{"formula": "β-SnS", "case": "+3% (001) biaxial strain, out-of-plane dimension fixed", "xc": "HSE12s", "theoretical smallest direct gap [eV]": 1.298, "expt.": "unstrained SnS (orthorhombic, Pnma): smallest direct gap 1.3 eV (bulk)"}
{"formula": "C4H6N4O3Se2", "sg": "P-1", "case": "-0.8% biaxial strain in the (100) plane", "xc": "HSE06+D3(BJ)", "theoretical smallest direct gap [eV]": 4.244}
{"formula": "CsCu2P", "sg": "I41/amd", "case": "at 1 GPa", "xc": "B3PW91", "theoretical smallest direct gap [eV]": 2.410}
{"formula": "Ge4RuP4", "sg": "P1, No. 1", "case": "ε_[100] = -0.75%, uniaxial", "xc": "HSE", "theoretical smallest direct gap [eV]": 1.971, "energy relative to the unstrained cell [meV/atom]": 0.524, "uniaxial stress, positive in tension [GPa]": -1.210}